Formula  System  Theory  Remark  Mean electronic polarisability at zero frequency [Å³]
gaseous Si(OH)3(OEt)  name: ethoxytrihydroxysilane  ωB97M-V without VV10//ωB97X-D3(BJ)  not checked against measurements  9.50